With transition-state theory on optB88-vdW//r2SCAN+rVV10, we obtain for the reaction [C2F3O2]* + Ru(tmm)(CO)3 → [C2F3O2]Ru(tmm)(CO)2* + CO (Ru(tmm)(CO)3 = tricarbonyl(trimethylenemethane)ruthenium) at a full inhibitor layer of CF3COOH (bound by CF3COOH → C2O2F3* + ½ H2; 6.3 per nm²) on clean (0001) facet of Ru (1.57 nm² cell, gas at 10 Pa) (remark: not checked against measurements; a higher saddle may lie on the way; a spectator ligand has slipped on or left its metal; with estimated vibrations) a log10(r_net / s⁻¹) per site at 150 °C, competing reactions neglected of -31.7, a log10(r_net / s⁻¹) per site at 250 °C, competing reactions neglected of -25.9 and a log10(r_net / s⁻¹) per site at 350 °C, competing reactions neglected of -21.9.
With transition-state theory on ωB97M-V//r2SCAN+rVV10, we obtain for the reaction O-H* + LaCp3 → O-La(C5H5)2* + CpH (LaCp3 = tris(cyclopentadienyl)lanthanum) on OH-terminated amorphous SiO₂ (4.1 OH nm⁻²) (1.45 nm² cell, gas at 10 Pa) (remark: r2SCAN+rVV10 missed its lab check on sticking probabilities; one patch of a glass that a learned potential made; the slab has a lower form) a log10(r_net / s⁻¹) per site at 150 °C, competing reactions neglected of 4.0, a log10(r_net / s⁻¹) per site at 250 °C, competing reactions neglected of 4.1, a log10(r_net / s⁻¹) per site at 350 °C, competing reactions neglected of 4.0 and a log10(r_net / s⁻¹) per site at 450 °C, competing reactions neglected of 3.8.
With transition-state theory on rev-vdW-DF2//r2SCAN+rVV10, we obtain for the reaction O-[C3H9Si]* + MoOCl4 → O-MoOCl3* + [C3H9Si]Cl at a full inhibitor layer of (dimethylamino)trimethylsilane (bound by SiMe3(NMe2) + H* → SiC3H9* + C2H7N; 2.7 per nm²), less one molecule per cell, on OH-terminated amorphous Al₂O₃ (7.2 OH nm⁻²) (1.11 nm² cell, gas at 10 Pa) (remark: not checked against measurements; one patch of a glass that a learned potential made; the slab has a lower form; with estimated vibrations) a log10(r_net / s⁻¹) per site at 250 °C, competing reactions neglected of -3.7, a log10(r_net / s⁻¹) per site at 400 °C, competing reactions neglected of -3.0 and a log10(r_net / s⁻¹) per site at 550 °C, competing reactions neglected of -2.5.
Calculations on the reaction N-H* + HfI4 → N-HfI3* + HI at a full inhibitor layer of acetic acid (bound by AcOH + NH2* → C2H3O2* + NH3; 4.3 per nm²), less one molecule per cell, on non-crystalline Si₃N₄ with 4.3 surface NH₂ and 4.3 surface NH per square nanometer (1.16 nm² cell, gas at 10 Pa) with transition-state theory on ωB97M-V//r2SCAN+rVV10 (remark: not checked against measurements; its edge-sharing tetrahedra may be unusually reactive; one patch of a glass that a learned potential made; the slab has a lower form; with estimated vibrations) yield a log10(r_net / s⁻¹) per site at 150 °C, competing reactions neglected of -8.5, a log10(r_net / s⁻¹) per site at 250 °C, competing reactions neglected of -4.3 and a log10(r_net / s⁻¹) per site at 350 °C, competing reactions neglected of -1.5.